monoclinic hafnium dioxide (P2₁/c), interstitial Mo atom (Moᵢ), spin-polarized, total moment 1 μB at charge state -1 and 0 μB at charge state -2
functional: DD-r2SCAN
remark: such values missed their lab check
ΔE_rel at q = -1, initial geometry q = -2: 0.96 eV
mean number of phonons emitted (Huang–Rhys factor) on relaxing in charge state -1 from the charge -2 geometry: 39
ħΩ (charge -1, -1/-2 configuration coordinate): 19 meV
ΔE_rel at q = -2, initial geometry q = -1: 0.89 eV
mean number of phonons emitted (Huang–Rhys factor) on relaxing in charge state -2 from the charge -1 geometry: 35
ħΩ (charge -2, -1/-2 configuration coordinate): 19 meV

silicon (Si), substitutional Au impurity complexed with an interstitial H atom (Au_Si–Hᵢ), spin-polarized, total moment 2 μB at charge state 0 and 1 μB at charge state -1
functional: DD-r2SCAN
remark: the spin is unsure; such values missed their lab check
ΔE_rel at q = 0, initial geometry q = -1: 0.18 eV
ΔE_rel at q = -1, initial geometry q = 0: 0.16 eV

IGZO (InGaZnO₄) (P2/m), O monovacancy (VO), cations ordered, O site, first shell of 1 Ga + 3 In with mean distance 2.15 Å, m_tot = 0 μB at q = +2 and 1 μB at q = +1, metastable (not lowest-energy) state at q = +1
functional: DFT-HSE06
remark: one charge is never the lowest (negative U); from an extrapolated curve; such values missed their lab check
ΔE_rel at q = +1, initial geometry q = +2: 0.71 eV
mean number of phonons emitted (Huang–Rhys factor) on relaxing in charge state +1 from the charge +2 geometry: 29

alpha-quartz silicon dioxide, Zn replacing Si (ZnSi), spin-polarized, total moment 2 μB at charge state +2 and 1 μB at charge state +1
functional: DD-r2SCAN
remark: it has rearranged away from the named sites; the same atoms are lower as another defect; the spin is unsure; such values missed their lab check
ΔE_rel at q = +2, initial geometry q = +1: 1.55 eV
mean number of phonons emitted (Huang–Rhys factor) on relaxing in charge state +2 from the charge +1 geometry: 60
ħΩ (charge +2, +2/+1 configuration coordinate): 21 meV
ΔE_rel at q = +1, initial geometry q = +2: 1.80 eV
mean number of phonons emitted (Huang–Rhys factor) on relaxing in charge state +1 from the charge +2 geometry: 64
ħΩ (charge +1, +2/+1 configuration coordinate): 24 meV

beta-silicon nitride, N-on-Si antisite (NSi), spin-polarized, total moment 1 μB at charge state +2 and 0 μB at charge state +1
functional: DFT-HSE06
remark: a lower electronic state was found; from an extrapolated curve; such values missed their lab check
ΔE_rel at q = +2, initial geometry q = +1: 2.19 eV

gallium(III) nitride (GaN), Pd replacing Ga (PdGa), spin-polarized, total moment 2 μB at charge state +1 and 3 μB at charge state 0
functional: DD-r2SCAN
remark: such values missed their lab check
ΔE_rel at q = +1, initial geometry q = 0: 0.45 eV
mean number of phonons emitted (Huang–Rhys factor) on relaxing in charge state +1 from the charge 0 geometry: 8.9
ħΩ (charge +1, +1/0 configuration coordinate): 42 meV
ΔE_rel at q = 0, initial geometry q = +1: 0.51 eV
mean number of phonons emitted (Huang–Rhys factor) on relaxing in charge state 0 from the charge +1 geometry: 10
ħΩ (charge 0, +1/0 configuration coordinate): 44 meV

4H-silicon carbide, C self-interstitial (Cᵢ), spin-polarized, total moment 0 μB at charge state +2 and 1 μB at charge state +1
functional: HISS
remark: such values missed their lab check
ΔE_rel at q = +2, initial geometry q = +1: 0.60 eV
mean number of phonons emitted (Huang–Rhys factor) on relaxing in charge state +2 from the charge +1 geometry: 9.0
ħΩ (charge +2, +2/+1 configuration coordinate): 62 meV
ΔE_rel at q = +1, initial geometry q = +2: 0.59 eV
mean number of phonons emitted (Huang–Rhys factor) on relaxing in charge state +1 from the charge +2 geometry: 8.5
ħΩ (charge +1, +2/+1 configuration coordinate): 64 meV